formula, symmetry, theory, remark, highest Γ-point phonon frequency [cm^-1]
chalcopyrite CuInTe2, -, PET-OMAD-S (machine-learned potential), without LO-TO splitting, 182
TiMoN, "I4_1md, tetragonal", MACE-MPA-0 (machine-learned potential), without LO-TO splitting, 527